Calculated properties

reaction SiHFCl2(g) + e⁻ → SiHFCl⁻(g) + Cl(g) | ωB97M-V//ωB97X-D3(BJ) (remark: not checked against measurements) | thermodynamic threshold energy at 0 K: 2.78 eV
lone cobalt (Co) atom on free-standing pristine monolayer 1H-WSe2, lattice stretched 2% in both in-plane directions, where it lands, in a periodic sheet of 81 atoms | r²SCAN+rVV10 | highest occupied eigenvalue aligned to the electrostatic vacuum potential on the atom's side: -4.48 eV | ε_LUMO relative to E_vac on the atom's side: -3.85 eV
isolated Zr⁰–Au⁰ atom pair, lowest electronic state found, relative to the separate atoms | scalar-relativistic PBE0 (remark: not checked against measurements) | interaction energy ΔE_int at 0.35 Å: 10621.1 eV | interaction energy ΔE_int at 0.4 Å: 7308.8 eV | interaction energy ΔE_int at 0.45 Å: 5113.2 eV | interaction energy ΔE_int at 0.5 Å: 3628.0 eV | interaction energy ΔE_int at 0.6 Å: 1966.7 eV | interaction energy ΔE_int at 0.7 Å: 1144.5 eV
Al(C2H5)2Br(ads) → Al(C2H5)Br(ads) + C2H5(ads) on γ-TiAl(110) with Al termination | r²SCAN+rVV10//rev-vdW-DF2 (remark: the same calculation in rev-vdW-DF2 missed its lab check; no saddle, as the path falls straight to the products; the slab's lower magnetic state isn't used) | activation energy along the proposed path, from the adsorbed reactant: 0.03 eV | apparent activation energy along the proposed path, relative to the reactant in the gas phase: -1.66 eV
Hf0.5Zr0.5O2, polar orthorhombic phase (Pca21), (001) film at -2% biaxial strain, one quasi-random Hf16Zr16O64 cell, uniform polarization reversal with the polar and spacer layers swapping roles | r²SCAN+rVV10 | mean anion–cation relative displacement: 0.606 angstrom | Z* of an anion averaged over its travel: -2.03 e
gas-phase reaction CoBr2 + NH3 → CoBr(NH2) + HBr | ωB97M-V//PBE0-D3(BJ) (remark: not checked against measurements) | enthalpy of reaction at 298 K: 114.3 kJ/mol | Gibbs energy change on reaction at 298 K and 1 bar: 108 kJ/mol | Gibbs energy change on reaction at 500 K and 1 bar: 103 kJ/mol | Gibbs energy change on reaction at 700 K and 1 bar: 97 kJ/mol
N(CH3)2 on the (110) surface of molybdenum precovered with 10.7 oxygen atoms per nm², 1.12 nm² cell | rev-vdW-DF2 (remark: the layer has a lower arrangement that the search missed) | net atoms-in-molecules (AIM) charge of the adsorbate: -0.33 e | work function shift upon adsorption: -0.61 eV | wavenumber of the stiffest harmonic adsorbate mode: 3012 1/cm
Ba3Ti2O7 in the Ruddlesden-Popper structure, stress-free, space group Fmm2, the ideal Ruddlesden-Popper cell's axes a ≤ b | PBEsol | cell length a: 3.995 angstrom | unit-cell dimension b: 3.995 angstrom | c lattice parameter: 21.102 angstrom | cell volume per formula unit: 168.36 Å^3
second intermediate in the aqueous cleavage of the Si-N bond of Si(OH)2-NH in the ring Si(OH)2NH(SiH2NH) (a cluster model of silicon nitride) by water (helped by H3PO4), 3 further explicit waters, etchant at 1 mol/L, associative path; at this point: adduct | B3LYP-D4/C-PCM | Si–N_LG distance (LG: leaving group): 2.036 angstrom
gas-phase dissociative electron attachment e⁻ + nBuOH → CH2CH2OH + C2H5⁻, parent molecule: 1-butanol | ωB97M-V//ωB97X-D3(BJ) (remark: not checked against measurements) | thermodynamic threshold energy at 0 K: 3.98 eV
aqueous species CdF(H2O)5⁺, octahedral, singlet | ωB97M-V/SMD//B3LYP-D4 with no outer waters | E_HOMO: -11.209 eV | lowest unoccupied MO energy (orbital may be spatially diffuse): 0.321 eV | solvation energy ΔE_solv in implicit solvent: -371.8 kJ/mol | molecular dipole moment referenced to the center of mass: 7.78 D
surface-hydroxylated m-HfO2(-111) (2.3 OH_t and 2.3 OH_br per nm²), surface Hf atom (bonded to 6 O, and to S of the adsorbate; 1.8 Å below the adsorbate-free surface's top heavy atom) beside intact adsorbed MeSH, coverage 0.76 per nm² | r²SCAN ΔSCF on r²SCAN+rVV10 geometries (remark: its lab check passed, but had no case like this; less sure for a transition metal in a compound) | Hf 4f7/2 CLS relative to the substrate component: 0.11 eV | initial-state component of the Hf 4f7/2 binding energy shift with respect to the substrate line: 0.11 eV | final-state (screening) contribution to the Hf 4f7/2 binding energy shift from the substrate line: 0.00 eV
dissociation of an isolated CF2 molecule into CF and F⁻ upon capture of a free electron | r²SCAN-D4//ωB97X-D3(BJ) (remark: not checked against measurements) | thermodynamic threshold energy at 0 K: 1.99 eV
surface reaction CHCHCHCHCHO(ads) + O(ads) → CCHCHCHCHO(ads) + OH(ads) on Ni(111) | harmonic transition-state theory on optB88-vdW//rev-vdW-DF2 (remark: the same calculation in rev-vdW-DF2 missed its lab check on barriers) | log₁₀(k_1/s⁻¹), forward step, per site with θ = 1 for each adsorbed reactant, T = 200 °C: -0.1 | log₁₀(k_1/s⁻¹), forward step, per site with θ = 1 for each adsorbed reactant, T = 300 °C: 2.2 | log₁₀(k_1/s⁻¹), forward step, per site with θ = 1 for each adsorbed reactant, T = 400 °C: 3.9 | log10(k_rev/s⁻¹) at 300 °C, per site at unit coverages: 3.7
fluorine interstitial in a-InGaZnO4, at a site where it rests at charge -1 as a fluoride ion, with F bonded to Zn at 2.07 Å, Zn at 2.10 Å, Zn at 2.11 Å, Fermi level at the conduction band minimum, against ½F2 | HSE06 (remark: a learned potential made the glass; not checked against measurements; one site in one model; includes a lasting rearrangement of the glass) | defect formation energy, q = -1: -3.13 eV
Co(CH2CHCH2)(CO)3 adsorbed on Co/Si-terminated CoSi2(110) | optB88-vdW//rev-vdW-DF2 (remark: the same calculation in rev-vdW-DF2 missed its lab check on binding energies) | Gibbs free energy change on adsorption (harmonic) at 200 °C and 10 Pa: 0.64 eV | Gibbs free energy change on adsorption (harmonic) at 300 °C and 10 Pa: 0.90 eV | Gibbs free energy change on adsorption (harmonic) at 400 °C and 10 Pa: 1.16 eV
amorphous SiO2 with 4.1×10¹⁴ OH/cm², reaction OH* + Hacac → acac* + H2O (Hacac = acetylacetone (enol)), 1.45 nm² cell | ωB97M-V//r²SCAN+rVV10 (remark: not checked against measurements; one patch of a glass that a learned potential made; the slab has a lower form) | ΔE, separated reactants → adsorbed products: -0.16 eV | ΔE, separated reactants → separated products: 0.33 eV | desorption energy of the gaseous by-product: 0.49 eV
bare m-ZrO2(-111) surface, C atom (bonded to H and 2 C; one of 5 alike) of intact adsorbed aniline, coverage 0.75 per nm² | HSE06 ΔSCF on r²SCAN+rVV10 geometries (remark: not checked against measurements) | core-level C 1s binding-energy shift (relative to C bonded to H and 2 C in gaseous aniline, 1.39 and 1.39 Å from its heavy neighbours): -0.04 eV
gaseous ZnEt(SMe), name: ethyl(methanethiolato)zinc | r²SCAN-D4//ωB97X-D3(BJ) (remark: not checked against measurements) | vertical ionization energy: 8.46 eV | adiabatic ionisation energy: 8.33 eV | electron affinity (adiabatic): 0.10 eV | first VDE of the corresponding monoanion: 1.06 eV
amorphous In-Ga-Zn oxide (In:Ga:Zn = 10:1:1), In atom (bonded to 5 O; to 6 O without the defect; 2.29 Å from the defect) at an O vacancy (charge 0; the missing O was bonded to 4 In; nearest metals In at 1.9 Å, In at 2.1 Å, In at 2.3 Å, In at 2.3 Å and In at 3.4 Å) | r²SCAN (remark: not checked against measurements; a learned potential made the glass; with the core hole its sign may differ) | initial-state In 1s core-level shift (CLS) from the mean In binding energy in the defect-free film: 0.28 eV | In 1s BE shift (initial state only, same atom, defective minus pristine): 0.42 eV
wurtzite ZnO (P63mc), Mg on Zn's site next to a vacancy of Zn, charge -2, atom: O with 1 Mg at 1.88 Å and 2 Zn at 1.88 Å, 1.9 Å from the defect | r²SCAN ΔSCF (remark: such values missed their lab check) | O 1s core-electron binding energy shift (ΔCEBE) relative to the pristine lattice: -1.97 eV | O 1s initial-state CLS vs. defect-free bulk: -2.22 eV | final-state term of the O 1s CLS (referenced to the defect-free bulk): 0.25 eV
dissociation step *Si2 → 2 *Si on the (110) facet of RhAl terminated by both Al and Rh | r²SCAN+rVV10//rev-vdW-DF2 (remark: the same calculation in rev-vdW-DF2 missed its lab check; an adsorbate's atoms are at most weakly bonded to each other) | activation barrier relative to the adsorbed reactant: 0.09 eV
Heusler LiNi2Sn, r2SCAN structure | r²SCAN + SOC (remark: the lattice has imaginary phonons at 295 K in one or more functionals) | areal ballistic conductance for transport normal to the (001) plane: 0.999 ×10¹⁵ S/m² | areal ballistic conductance for transport normal to the (110) plane: 1.01 ×10¹⁵ S/m² | areal ballistic conductance for transport normal to the (111) plane: 1.04 ×10¹⁵ S/m²
C (Fd-3m), diffusion of interstitial Ga, path: the lowest for long-range travel along one line, charge +1 | r²SCAN (remark: a rival form or path lies close; this method missed its lab check) | activation volume for migration (positive when the barrier increases with pressure): -0.5 Å^3 | dE_m/dε for in-plane biaxial strain, (001) plane (ε > 0 in tension, min. over orientations): -68 meV/% | maximum ∂E_m/∂ε_biax over orientations, (001) plane, tensile strain positive: 72 meV/% | smallest signed change in migration barrier per unit tensile strain over all orientations, uniaxial stress along [110]: -460 meV/% | (∂E_m/∂ε)_max over orientations, uniaxial stress along [110], tension positive: 393 meV/%
the (321) twin boundary in C11b WSi2 | LAK + Landauer transport (remark: the same calculation in r2SCAN missed its lab check on pure metals' clean boundaries; sensitive to the cell, as the crystal has few channels) | RA product: 29.5 fΩ m² | mean reflection coefficient for electrons: 79.5 % | Landauer conductance divided by cross-sectional area: 0.02694 ×10¹⁵ S/m²
MoF5(g) + 13/4 SiH4(g) → MoSi2(s) + 5/4 SiF4(g) + 13/2 H2(g) | ωB97M(2) with measured sublimation enthalpies and rev-vdW-DF2's formation energy of the solid (remark: the same calculation in ωB97M-V missed its lab check) | ΔH_r at 298 K: -8.89 eV
borophosphosilicate glass with three B and two P to 14 Si (modelled as Si28B6P4O75), reaction Si-O + NH3 → Si-NH2 + H-O of one molecule with one Si-O bond, at one 1.61 Å bond picked as typical, with the attacked Si bonded to 4 O, and the leaving O to 2 Si at an angle of 139° to the bond | r²SCAN on r²SCAN+rVV10 geometries (remark: the same calculation in r2SCAN+rVV10 missed its lab check on reaction energies; the glass is a bond-switching model; other bonds change too) | E(product) − E(empty glass) − E(free molecule): 0.94 eV
V_N near the a-Al2O3/a-Si3N4 interface, 0.2 Å into the amorphous Si3N4 from interface 2, at a site bonded to 2 Al + 2 Si | HSE06 (remark: one site in one model; this method missed its lab check) | optical (vertical) transition level ε_opt(0→-1) with respect to the valence band maximum of amorphous Si3N4: 3.31 eV | E(q = -1, geometry of q = 0) − E(q = -1, relaxed geometry): 1.09 eV | optical (vertical) transition level ε_opt(-1→0) with respect to the valence band maximum of amorphous Si3N4: 1.18 eV | E(q = 0, geometry of q = -1) − E(q = 0, relaxed geometry): 1.04 eV | mass-weighted distortion ΔQ (0/-1): 2.1 amu^½ Å
a Si dangling bond (backed by three Si) near the interface of HfO2 on Si(001), 0.6 Å into the Si from interface 1, the upper (001) face of Si against HfO2, total charge +1, reaction: among the atoms of Si-H + H on an anion, a step that breaks Si-H and O-H and forms Si-H and O-H | HSE06 (remark: one path at one site in one model; a more direct path may be much lower; the end differs between HSE06 and r2SCAN; this method missed its lab check) | reverse barrier: 1.46 eV
tetragonal (P42/nmc) HfO2 with La on 12.5% of the cation sites, Ti on 6.25% of the cation sites and compensating vacancies on 3.12% of the O sites, stress-free, one quasi-random Hf26La4Ti2O62 cell | r²SCAN (remark: not checked against measurements; the tetragonal cell is distorted, and is tetragonal only on average) | pseudocubic short-axis length: 5.143 angstrom | b_pc (a_pc ≤ b_pc ≤ c_pc): 5.169 angstrom | pseudocubic long-axis length: 5.184 angstrom
amorphous mixed oxide of indium, gallium and zinc in the atomic proportions 4:2:3, Ga atom (bonded to 4 O; 3.08 Å from the defect) at interstitial H (charge +1; as a hydroxyl; nearest metals Zn at 2.3 Å, Zn at 2.4 Å, In at 2.7 Å, In at 2.8 Å and Ga at 2.9 Å) | r²SCAN (remark: such values missed their lab check; a learned potential made the glass; the structure isn't a minimum in HSE06; includes a lasting rearrangement of the glass; the sign means little, as η is near 1) | ⁷¹Ga C_Q: -19.6 MHz | EFG asymmetry parameter η: 0.98
Ir(111), with a quarter layer of O in fcc hollows (2×2), F atom (in a molecule with no bond to the surface; bonded to Cl; F-Cl 1.69 Å) of intact adsorbed ClF3, coverage 0.98 per nm² | r²SCAN ΔSCF on r²SCAN+rVV10 geometries (remark: not checked against measurements; partly dissociated, with a bond stretched by over 18%; at best metastable, as a reacted form is lower) | initial-state part of the F 1s shift (relative to F bonded to Cl in gaseous ClF3, 1.61 Å from its heavy neighbour, after adding the adsorbate-free surface's work function): -1.43 eV